| crystal | symmetry | functional | result |
|---|---|---|---|
| U2LiKS5 | I4/mcm | r2SCAN | hole mass (in the ab plane) 5.4 m_e; hole mass (along c) 18 m_e |
| RbH3Se2 | Cmc21 | r²SCAN+rVV10 | electron density of states mass 0.37 m_e; effective density of conduction states at 300 K 5.6e+18 per cm³; distance to the next conduction band 0.78 eV; hole mass 5.1 m_e; hole density of states mass 9.1 m_e; effective density of valence states at 300 K 6.9e+20 per cm³ |
| MnMo3V4 | P4/mmm | r2SCAN | largest spin moment within a sphere 2.87 μB |
| Ni2Ag2SbO6 | C2/m | r²SCAN+U | states at the Fermi level 0.31 per eV per atom |